Calculated properties

Crystal & Case & Method & Remark & Isotropic hyperfine coupling constant a$_{iso}$ of ⁴³Ca [MHz] & Anisotropic ⁴³Ca hyperfine constant b (A∥ = a + 2b) [MHz] \\
\hline
GaN & Ca-Mn pair (Ca$_{\mathrm{Ga}}$–Mn$_{\mathrm{Ga}}$), charge +1, spin 1, about Cs symmetry, nucleus: Ca with 4 N at 2.21 to 2.29 Å, part of the defect, 3.18 Å from the atom with the most spin & r2SCAN on HSE06 geometries & the isotropic part lacks core polarization & -1.64 & -0.16 \\
AlN & Ca-Zn pair (Ca$_{\mathrm{Al}}$–Zn$_{\mathrm{Al}}$), charge +1, spin 3/2, about Cs symmetry, nucleus: Ca with 5 N at 2.19 to 2.74 Å, part of the defect, 2.22 Å from the atom with the most spin & PBEsol on HSE06 geometries & a state with opposed spins is lower; the ground state is unsure; the isotropic part lacks core polarization & 3.94 & 2.49 \\
α-Al$_2$O$_3$ & Ca-Mg pair (Ca$_{\mathrm{Al}}$–Mg$_{\mathrm{Al}}$), charge -1, spin 1/2, about C1 symmetry, nucleus: Ca with 6 O at 2.08 to 2.33 Å, part of the defect, 2.12 Å from the atom with the most spin & HSE06 & the isotropic part lacks core polarization & -14.3 & -4.27 \\